Computed values

gaseous WHF2, name: difluorohydridotungsten by ωB97X-D3(BJ) (remark: a ground state's spin is unsure) => zero-point energy correction 0.268 eV
gaseous InMe2(nPr)⁺, doublet, cation of: dimethyl(propyl)indium by ωB97X-D3(BJ) => zero-point energy correction 4.455 eV
gaseous TaHF4⁺, doublet, rearranged, cation of: tetrafluorohydridotantalum by ωB97X-D3(BJ) => zero-point energy correction 0.487 eV, minimum harmonic frequency ω_min 90 cm^-1, maximum harmonic wavenumber ν̃_max 3868 cm^-1
gaseous NHCl2⁺, doublet, cation of: dichloroamine by ωB97X-D3(BJ) => zero-point energy correction 0.458 eV
gaseous AsH(SiH3), name: hydrido(silyl)arsenic by ωB97X-D3(BJ) => zero-point energy correction 0.870 eV, minimum harmonic frequency ω_min 175 cm^-1, maximum harmonic wavenumber ν̃_max 2254 cm^-1
gaseous SeO2Cl⁺, singlet, rearranged, cation of: chlorodioxoselenium by ωB97X-D3(BJ) => zero-point energy correction 0.204 eV
gaseous Si(vinyl)F3⁻, doublet, anion of: trifluoro(vinyl)silane by ωB97X-D3(BJ) (remark: the ion is at best metastable) => zero-point energy correction 1.282 eV
gaseous WF3Cl⁻, doublet, anion of: chlorotrifluorotungsten by ωB97X-D3(BJ) => zero-point energy correction 0.186 eV, minimum harmonic frequency ω_min 105 cm^-1, maximum harmonic wavenumber ν̃_max 666 cm^-1
gaseous IrCp(CO)(NMe3)⁻, doublet, in loosely held pieces, anion of: carbonyl(cyclopentadienyl)(trimethylamine)iridium by ωB97X-D3(BJ) => zero-point energy correction 5.779 eV
gaseous Zr(NCO)(OMe)3⁺, doublet, cation of: (isocyanato)trimethoxozirconium by ωB97X-D3(BJ) => zero-point energy correction 3.693 eV
gaseous SiI(OMe)2⁺, singlet, cation of: iododimethoxosilicon by ωB97X-D3(BJ) => zero-point energy correction 2.400 eV
gaseous InF(NH2)⁻, singlet, anion of: amidofluoroindium by ωB97X-D3(BJ) => zero-point energy correction 0.669 eV, minimum harmonic frequency ω_min 146 cm^-1, maximum harmonic wavenumber ν̃_max 3618 cm^-1